Calculated properties

## iridium monosilicide (IrSi) (#62), vacancy-assisted Ga migration, on Si's site, paired with a vacancy of Si, axes b < a < c
r2SCAN results
QTAIM (Bader) net atomic charge of Ga at the saddle point: 0.67 e
local magnetic moment on Ga in the transition state: 0 μ_B
relaxation volume at the saddle point: 0.9 Å³
closest Ga-Si contact in the saddle-point configuration: 2.41 angstrom
closest Ga-Ir contact in the saddle-point configuration: 2.44 angstrom

## monoclinic gallium oxide, Pt(Ga) defect, charge -1, on the Ga site with 6 O at 1.94 to 2.07 Å
r2SCAN results
avg. Bader charge (3 Ga sites, 3.3 Å from defect center): 1.91 e
avg. Bader charge (2 Ga sites, 3.4 Å from defect center): 1.90 e
Q_Ga (Bader, single atom at r = 3.5 Å from the defect centre): 1.91 e
Q_O (Bader, single atom at r = 4.8 Å from the defect centre): -1.30 e
Q_O (Bader, single atom at r = 5.0 Å from the defect centre): -1.29 e

## 3C-gallium phosphide, Ta(Ga) defect, charge +2, atom: Ga with 4 P at 2.35 to 2.43 Å, 3.9 Å from the defect
r2SCAN results
QTAIM atomic charge of Ga in the ground state: 0.80 e
Bader charge difference Δq of Ga (defective minus pristine crystal): 0.00 e

## clean GaN(10-10) slab, surface Ga atom (bonded to 3 N, and to Pt of the adsorbate; level with the adsorbate-free surface's top heavy atom) beside reacted Pt(MeCp)Me3 (split into C8H13Pt (on Ga and N) and CH3 (on Ga)), coverage 1.01 per nm²
r2SCAN on r2SCAN+rVV10 geometries results
remark: other products may be lower
atoms-in-molecules (AIM) charge on Ga in the ground state: 1.51 e
final-state Bader charge of Ga, including the core-hole charge: 1.76 e